RPBE//rev-vdW-DF2 predicts that I adatom on Ru(0001) already carrying 5.9 Cl atoms/nm² (1.02 nm² cell) (remark: the same calculation in rev-vdW-DF2 missed its lab check on clean surfaces) has an Ead (negative = bound) of -2.27 eV and a change in adsorption energy relative to the clean surface (positive = weaker binding) of 0.70 eV.